Simulation summary

With DFT (LDA), we obtain for STe$_3$VW in P3m1, trigonal (remark: doubtful: it includes the strain energy of another functional's geometry) an E$_f$ of -0.4 eV atom⁻¹.